First-principles data

At the the RPA on a reaction (on r2SCAN's orbitals) level, Rb2AlH5 (P4/mmm, no. 123) shows an average E_des for full H2 desorption at the RPA level of 1.00 eV per molecule.